DFT results

r²SCAN run on Ni3AgCu4 (Pmm2), Cd substituting for Ag, 1 in 4 finished: lattice constant a = 2.583 Å, lattice constant b = 7.118 Å, lattice constant c = 5.152 Å, mean distance from the doped site to its 12 nearest neighbours = 2.632 Å, change in volume per atom = 0.463 %
r²SCAN run on tetragonal FeNi2 (I4_1/amd) finished: lattice constant a = 3.520 Å, lattice constant c = 21.27 Å, density = 8.733 g/cm³, mean distance to the nearest neighbour = 2.478 Å, shortest distance between two atoms = 2.473 Å [experimental value: FeNi2 (awaruite, Pm-3m): density = 8.1 g/cm³ (natural mineral, specific gravity, minor Co, S and SiO2)]
SOGGA run on monoclinic SrCuCrS3 (P2_1/m) finished: largest spin moment on one atom = 2.875 μB
r2SCAN+D3(BJ) run on monoclinic Hf2Ti2VSe10 (C2/m), 2D sheet, 2-layer finished: density of states within about 0.2 eV of the Fermi level = 0.263 states/eV per atom, spin polarisation near the Fermi level = 60.75 %, largest spin moment on one atom = 1.443 μB